Computed values

1. PdSSe in P2_13: TPSS (remark: doubtful: it includes the strain energy of another functional's geometry) mixing enthalpy with respect to Pa-3 PdSe2 and Pa-3 PdS2 18.35 meV per atom